Calculated properties

PET-MAD-S 1.6 (machine-learned potential) predicts that orthorhombic Ti<sub>7</sub>W<sub>5</sub> in Cmmm (under biaxial strain of +1.5% in the (001) plane) has a volume per atom of 17 Å³/atom.